VCrFe₂ in F4̄3m, (110) surface, 4.0 Å film | PBEsol | net magnetic moment: 0.59 μB per atom
Ba₃SrPt₃ in R3̄ | PET-OMat-S (machine-learned potential) | lowest optical phonon at the zone centre (negative if imaginary): 39.40 cm⁻¹
BiSbSe₂Te in R3m | r²SCAN+D4 | hole mass (harmonic mean over directions): 0.306 m_e
TiAu₄ in I4/m, hafnium-for-gold substitution, 4.17% Hf | r²SCAN+SOC | density of states within about 0.4 eV of the Fermi level: 0.614 states/eV per atom
hexagonal Sb₂Te | r²SCAN+rVV10 | density of states within about 0.4 eV of the Fermi level: 0.155 states/eV per atom
Ag₄Al₃ in R3 | r²SCAN+SOC | computed band gap: 0.00 eV
Mg₅SbZn₃S₉ in P1, far pair | r²SCAN+D3(BJ) | computed widest gap near the Fermi level: 0.918 eV | computed gap between filled and empty levels: 0.918 eV
ZrCoPt₂ in I4/mmm, (100) surface, 7.8 Å film | PBEsol | work function: 4.42 eV
SrSn2Te3 in Pmc21, (110) surface, 4.0 Å film | r2SCAN | ionization potential: 5.01 eV
ellisite (Tl₃AsS₃) | LDA (remark: doubtful: it includes the strain energy of another functional's geometry) | formation energy: -0.29 eV per atom
IrCoNi2Al4 in I4mm, (100) surface, 4.0 Å film | r2SCAN | work function: 4.93 eV
Zr₃SSe₅ in P3m1, tin-for-zirconium substitution (site 1 of 3), 1 in 12 | HSE06+D3(BJ) | computed widest gap near the Fermi level: 0.225 eV | computed gap between filled and empty levels: 0.225 eV